compound & case & method & remark & ¹⁷O QCC (C_Q) [MHz] \\
\hline
a-Ga-Zn-O (cation ratio Ga:Zn = 1:2) & O atom (bonded to 2 Ga and 2 Zn; 3.94 Å from the defect) at interstitial H (charge +1; as a hydroxyl; nearest metals Ga at 2.3 Å, Zn at 2.4 Å, Ga at 2.4 Å, Ga at 2.6 Å and Zn at 2.7 Å) & HSE06 on r2SCAN geometries & such values missed their lab check; a learned potential made the glass & -2.66 \\